When an O atom (bonded to 4 Zn; 2.90 Å from the defect) at an O vacancy (charge 0; the missing O was bonded to 2 Ga and 1 Zn; nearest metals Ga at 1.3 Å, Ga at 1.3 Å, Zn at 3.0 Å, Zn at 3.0 Å and Zn at 3.5 Å) in amorphous In-Ga-Zn oxide (In:Ga:Zn = 1:3:6) is calculated with r2SCAN (remark: such values missed their lab check; a learned potential made the glass; includes a lasting rearrangement of the glass; the sign means little, as η is near 1), the quadrupole coupling C_Q of ¹⁷O is 3.46 MHz and the field-gradient asymmetry η is 1.
When P42/nmc tetragonal Hf0.5Zr0.5O2, Sc on 6.25% of cation sites, compensating O vacancies on 1.56% of O sites (Hf15Zr15Sc2O63 SQS supercell, one configuration, matched to the polar phase's (111) plane at +2% biaxial strain, own lowest-energy orientation) is calculated with r2SCAN+rVV10 (remark: not checked against measurements; the tetragonal cell is distorted, and is tetragonal only on average), the theoretical band gap (counting any defect levels) is 4.49 eV.
When the dissociation of adsorbed C2 into 2 C adatoms on Ni/Si-terminated NiSi(111) is calculated with harmonic transition-state theory on r2SCAN+rVV10//rev-vdW-DF2 (remark: the same calculation in rev-vdW-DF2 missed its lab check on barriers), the log10 of the forward rate constant in s⁻¹ (200 °C) is -9.0, the log10 of the forward rate constant in s⁻¹ (300 °C) is -5.1 and the log10 of the forward rate constant in s⁻¹ (400 °C) is -2.3.
When polar orthorhombic (Pca21) HfO2 with Al on 12.5% of the cation sites and compensating vacancies on 3.12% of the O sites, with the dopants clustered on neighbouring sites (stress-free, Hf28Al4O62 cell, single domain, axis 1 the long one and 3 along the polarization as counted from fluorite) is calculated with r2SCAN (remark: not checked against measurements), the elastic constant C11 is 301 GPa, the elastic constant C22 is 374 GPa, the elastic constant C33 is 369 GPa, the elastic constant C23 is 124 GPa, the elastic constant C13 is 83 GPa and the elastic constant C12 is 125 GPa.
When a lithium substitutional on zinc paired with a vacancy on the oxygen sublattice in InGaZnO4 (P2/m) (cation-ordered structure, lowest-energy configuration for each charge state) is calculated with DD-r2SCAN (remark: not checked against measurements), the relaxation volume (charge -1, Fermi level at the valence band top) is -4.1 Å³, the relaxation volume (charge -1, Fermi level at the conduction band bottom) is -7.7 Å³, the slope of the formation energy with tensile biaxial strain in the (001) plane (charge -1, Fermi level at the valence band top) is 11 meV/% and the slope of the formation energy with tensile strain under uniaxial stress along [100] (charge -1, Fermi level at the valence band top) is 22 meV/%.
When an In atom (with a share of the trapped electrons; neighbours O at 2.09, 2.13, 2.24, 2.30 and 2.48 Å; nearest metal In at 2.82 Å; 5.06 Å from the defect) at interstitial H (charge -1; as a hydroxyl; nearest metals In at 2.4 Å, In at 2.6 Å, In at 2.6 Å, In at 2.9 Å and In at 3.0 Å) in a-In-Zn-O (cation ratio In:Zn = 5:1) is calculated with LAK ΔSCF on r2SCAN geometries (remark: not checked against measurements; a learned potential made the glass; it may ionize in a larger cell; metals trap two of the electrons, and in HSE06 such forms are almost never as stable as charge +1; includes a lasting rearrangement of the glass; without the cell's charged background, about 0.2 eV higher per unit of positive charge), the core-level In 3d binding-energy shift (relative to its element's mean in the defect-free film) is -0.49 eV.
We ran HSE06+rVV10 on r2SCAN+rVV10 geometries on one Na adatom on free-standing monolayer 1H-MoS2 with a 21.8° pentagon-heptagon tilt boundary containing S-S bonds (remark: not checked against measurements) and found that its barrier to pass through the sheet from where it lands is 3.41 eV.
When alpha-MoSi2 is calculated with rev-vdW-DF2, the formation energy is -0.45 eV/atom. As measured, MoSi2 (I4/mmm) has a formation enthalpy of -31.48 kcal/mol (298 K).
We ran PBE0-D3(BJ) on gaseous BiH2 and found that its Bi-H distance (centre to ligand) is 1.788 Å, its intrinsic atomic orbital charge on the central Bi is 0.19 e and its Bader charge on the central Bi is 0.57 e.
When polar orthorhombic (Pca21) ZrO2 with Ga on 3.12% of the cation sites and F on 1.56% of the anion sites (stress-free, one quasi-random Zr31GaO63F cell, uniform polarization reversal with the polar and spacer layers swapping roles) is calculated with r2SCAN+rVV10 (remark: not checked against measurements; the band's highest image may be no saddle; another path to the same state is lower), the switching barrier is 100.6 meV per formula unit.
When a gallium substitutional on hafnium in ordered Hf0.5Zr0.5O2 (P-1) (alloy with an ordered atomic arrangement) is calculated with r2SCAN, the Bader charge of the Ga atom (defect charge -1) is 2.01 e.
When gaseous 1-C4F8⁻ (doublet, anion of: octafluoro-1-butene) is calculated with ωB97X-D3(BJ), the lowest Hirshfeld spin population on one C atom is 0.01 and the highest Hirshfeld spin population on one C atom is 0.51.
When anatase TiO2 with 1 Sc for Ti and 1 Cl for O in 8 formula units (lowest arrangement found, stress-free, space group Cm, the ideal anatase cell's axes a ≤ b, single domain at 0 K and fixed strain) is calculated with LDA (remark: the same calculation in r2SCAN+rVV10 missed its lab check; a very soft mode makes the permittivity uncertain along one axis; functionals give different space groups; the cell is polar, so this may be a frozen ferroelectric's response), the lowest principal static permittivity is 23.6, the middle principal static permittivity is 43.6 and the highest principal static permittivity is 143.
When wurtzite Al0.67Sc0.33N containing 16.7 at.% lanthanum relative to total cations (no applied stress, one quasirandom Al24Sc16La8N48 supercell, lowest-energy route found for polarity inversion of 48 f.u., path unconstrained) is calculated with r2SCAN+rVV10, the volume per cation site (at the transition state) is 26.40 Å³, the c/a ratio (at the transition state) is 1.524 and the theoretical band gap (at the transition state) is 2.54 eV.
We ran ωB97X-D3(BJ) on the gas-phase reaction between NbCl5 and SiCl2 yielding the insertion product Nb(SiCl3)Cl4 and found that its Nb-Cl distance (reacting bond in the first reactant) is 2.30 Å, its Nb-Cl Mayer bond order (reacting bond in the first reactant) is 1.13 and its Hirshfeld charge on the Nb in the first reactant is 0.74 e.
We ran r2SCAN-D4//PBE0-D3(BJ) on the gas-phase reaction In(NEtMe) → In + NEtMe (remark: not checked against measurements; spin-orbit coupling is treated only roughly) and found that its bond dissociation enthalpy at 298 K is 229.6 kJ/mol.
When interstitial F at the coincidence interface of Al-terminated θ-CuAl2(001) with TiN(001) (ground-state interstitial site, one solute per 0.72 nm² of interface, 1:4 surface-cell match, rotation angle 0°, TiN under 0.3% and 0.3% in-plane strain) is calculated with r2SCAN (remark: not checked against measurements; an idealized interface, with no sites tried inside the TiN), the segregation energy from an interstitial site in bulk CuAl2 (negative if bound) is -0.88 eV.
We ran rev-vdW-DF2 on CH2CH(ads) → CH2C(ads) + H(ads) on Si-terminated IrSi(011) (axes b < a < c) and found that its C-H distance in the transition state (breaking bond) is 1.55 Å, its magnitude of the transition state's imaginary frequency (rigid slab) is 778 cm-1, its net Bader charge on the adsorbate in the transition state is -0.86 e and its zero-point correction to the forward barrier is -0.15 eV.
We ran r2SCAN-D4//ωB97X-D3(BJ) on the gas-phase dissociation AlH2(nBu) → AlH(nBu) + H (remark: not checked against measurements) and found that its bond dissociation energy at 0 K is 3.44 eV.
When the reaction Rh(Me-amd)(CO)2(g) → Rh(s) + CH3NCCH2(g) + HCN(g) + 2 CO(g) + 3/2 H2(g) (Me-amd: N,N'-dimethylacetamidinate) is calculated with ωB97M-V with measured sublimation enthalpies (remark: this method missed its lab check), the reaction enthalpy at 298 K is 2.99 eV.
When the reaction N-H* + HfCl4 → N-HfCl3* + HCl on a-Si2N2O with mixed termination (1.7 NH2 + 3.4 OH + 3.4 NH per nm²) (A = 1.18 nm², P = 10 Pa) is calculated with transition-state theory on rev-vdW-DF2//r2SCAN+rVV10 (remark: this method missed its lab check on sticking probabilities; a lower path may exist; includes a surface proton's move; its edge-sharing tetrahedra may be unusually reactive; one patch of a glass that a learned potential made; the slab has a lower form; with estimated vibrations), the log10 of the net rate per site in s⁻¹, ignoring competing reactions (150 °C) is -6.1, the log10 of the net rate per site in s⁻¹, ignoring competing reactions (250 °C) is -2.5, the log10 of the net rate per site in s⁻¹, ignoring competing reactions (350 °C) is -1.5 and the log10 of the net rate per site in s⁻¹, ignoring competing reactions (450 °C) is -1.4.
We ran detailed balance with unit sticking on rev-vdW-DF2 on MoBr4 on the (321) surface of molybdenum (remark: this method missed its lab check on binding energies) and found that its log10 of the desorption rate constant in s⁻¹ (200 °C) is -51.2, its log10 of the desorption rate constant in s⁻¹ (300 °C) is -39.2 and its log10 of the desorption rate constant in s⁻¹ (400 °C) is -30.8.
We ran rev-vdW-DF2 on Al(C2H5)I adsorbed on the Al-terminated (110) surface of γ-TiAl (remark: this method missed its lab check; some starts fell apart, so it may be short-lived) and found that its formation energy (against Al(s), CH4(g), HI(g) and H2(g)) is -1.05 eV.
We ran spin-polarized r2SCAN+rVV10 on geometries relaxed without spin on a shorted capacitor of tetragonal (P4mm) PbTiO3 (001) between SrO-ended SrRuO3(001) electrodes (17 cation planes thick, ending in TiO2, cubic perovskite SrRuO3 strained to fit the film, abrupt single-domain model, with Hf in place of all the outermost cations at its top interface) (remark: not checked against measurements) and found that its energy difference between the polarities (polarized up minus down) is 0.42 J/m².
When Sn on Hf's site in monoclinic HfO2 (P21/c) (charge +1, spin 1/2, about C1 symmetry, nucleus: O with 3 Hf at 2.04 to 2.20 Å, 2.65 Å from the atom with the most spin) is calculated with DD-PBE0 on HSE06 geometries, the isotropic ¹⁷O hyperfine coupling a is -13.7 MHz, the axial ¹⁷O hyperfine coupling b (A∥ = a + 2b) is -15.4 MHz, the quadrupole coupling eQVzz/h of ¹⁷O is -2.04 MHz and the net spin on the atom (in its Voronoi cell) is 0.090 electrons.
When gaseous ZrCl3(NMe2) (name: trichloro(dimethylamido)zirconium) is calculated with ωB97X-D3(BJ), the shortest Zr-Cl distance (center to ligand) is 2.338 Å, the longest Zr-Cl distance (center to ligand) is 2.352 Å, the Zr-N distance is 1.967 Å, the smallest Cl-Zr-Cl angle is 110 degrees, the largest Cl-Zr-Cl angle is 113 degrees and the Cl-Zr-N angle is 107 degrees.
When an O atom (bonded to 1 Si at 1.59 Å and 1 Al at 1.71 Å with an angle of 119°; 2.7 Å from the defect's centre; 0.4 Å into the amorphous SiO2 from the interface) at an O vacancy (charge +2; 1.2 Å into the amorphous Al2O3 from the interface) in a stack of amorphous SiO2 capped with amorphous Al2O3 is calculated with r2SCAN ΔSCF on HSE06 geometries (remark: atoms' shifts narrowly missed their lab check; one small model of the interface; includes a wider rearrangement of the stack; includes this model's interface dipole), the core-level O 1s binding-energy shift (relative to the mean line inside the amorphous Al2O3 without the defect) is 0.72 eV.
When the reaction cyclo[CCCCHCH]* → CCHCHCC* on Sc/Si-terminated ScSi(010) (axes c < a < b) is calculated with harmonic transition-state theory on rev-vdW-DF2 (remark: this method missed its lab check on barriers), the log10 of the forward rate constant in s⁻¹ (200 °C) is 2.5, the log10 of the forward rate constant in s⁻¹ (300 °C) is 4.4, the log10 of the forward rate constant in s⁻¹ (400 °C) is 5.7 and the log10 of the backward rate constant in s⁻¹ (300 °C) is 10.7.
When the magnesium–tantalum neutral-atom pair in isolation (lowest state found, E_int/Vnn, with Vnn the nuclear repulsion energy) is calculated with scalar-relativistic r2SCAN (remark: not checked against measurements), the screening function (0.6 Å apart) is 0.0329, the screening function (0.7 Å apart) is 0.0222 and the screening function (0.8 Å apart) is 0.0157.
When the gas-phase dissociative ionization e⁻ + TaMeCl3 → TaMeCl2 + Cl⁺ + 2 e⁻ is calculated with B2GP-PLYP-D3(BJ)//ωB97X-D3(BJ) (remark: not checked against measurements; a ground state's spin is unsure), the thermochemical threshold energy at 0 K is 17.58 eV.
We ran harmonic transition-state theory on rev-vdW-DF2 on Ta(HBr)(NH)Br* → Ta(NH)Br* + HBr* on TaN(10-11) (ε phase, N-term.) (remark: this method missed its lab check on barriers; the saddle is mainly another motion than the bond's breaking; further bonds break past the saddle) and found that its log10 of the forward rate constant in s⁻¹ (200 °C) is 8.1, its log10 of the forward rate constant in s⁻¹ (300 °C) is 8.9, its log10 of the forward rate constant in s⁻¹ (400 °C) is 9.4 and its log10 of the backward rate constant in s⁻¹ (300 °C, per site at unit coverages) is 5.5.
When the initial uptake of tricarbonyl(trimethylenemethane)ruthenium after the inhibitor thiophene (100 Pa; a layer with a one-molecule gap in each cell wherever it stays) on clean Ru(0001) vs. SiOCH modelled as methylated a-SiO2 with 2.8 Si-CH3/nm² and 1.4 OH/nm² (10 Pa precursor partial pressure) is calculated with transition-state theory on rev-vdW-DF2//r2SCAN+rVV10 (no better than guessing on published processes) (remark: this method missed its lab check on sticking probabilities; first steps on ideal surfaces, not a film's selectivity; one patch of a glass that a learned potential made; the slab may have a lower form; this approach missed its lab check on selectivity; uptake on Ru(0001) is rough; uptake on SiOCH may be too low), the log10 of the uptake rate on Ru(0001) over that on SiOCH (150 °C) is 9.7.